Computed values

When the (011) wall between head-to-tail 90° domains in the polar o-phase (Pca21) of ZrO2 (a twin that exchanges b and c, by the operation (a,c,b)) is calculated with r2SCAN+rVV10 (remark: not checked against measurements), the wall energy is 273.2 mJ/m², the barrier for the whole wall to move one step (with oxygen staying in its cation tetrahedron) is 7.0 mJ/m², the field that removes the barrier for the whole wall to move at 0 K (with oxygen staying in its cation tetrahedron) is 0.59 MV/cm, the change in polarization across the wall (with oxygen staying in its cation tetrahedron) is 76.1 μC/cm² and the expansion across the wall is 10 pm. We ran LDA on r2SCAN+rVV10 geometries on the 180-degree domain wall lying in (100) in ferroelectric Pca21 HfO2 (with the tetragonal pattern kept and the polar layers in register, under -2% biaxial strain normal to the polar axis) (remark: not checked against measurements) and found that its wall energy is 300.7 mJ/m² and its barrier for the whole wall to move one step (with oxygen staying in its cation tetrahedron) is 88.6 mJ/m².